We ran DFT-LDA on VMn₂GaO₆ (R3) and found that its net spin moment is 1.00 Bohr magnetons per atom.

We ran PBE0-1/3 on plutonium trifluoride (P6₃/mmc) and found that its net spin moment is 1.25 Bohr magnetons per atom.

When FeMg₆Ge₂ (P6̄2m) (biaxial ε_∥ = -4.5%, (112̄0) plane) is calculated with HSE03, the net spin moment is 0.30 Bohr magnetons per atom.

When La₆IrO₁₂ (R3̄) (biaxial ε_∥ = +1%, (0001) plane) is calculated with DFT (PBEsol), the net spin moment is 0.16 Bohr magnetons per atom.